According to r2SCAN+D3(BJ), monoclinic ordered Sn₀.₅Ge₀.₅S₀.₅Se₁.₅ in Cm (remark: doubtful: it includes the strain energy of another functional's geometry) has an energy of formation of -0.33 eV per atom.